{"formula": "Ca4BiSbN", "sg": "I4mm", "xc": "r2SCAN+rVV10", "reflectance dip wavelength [nm]": 700, "reflectance at the local minimum of the reflection spectrum [%]": 4}